| formula | symmetry | system | functional | D(E) averaged from about 0.2 eV below to about 0.2 eV above EF [states/eV per atom] |
|---|---|---|---|---|
| tetragonal NiRh₈ | I4/mmm | (001) slab, 3.8 Å film | HISS | 1.104 |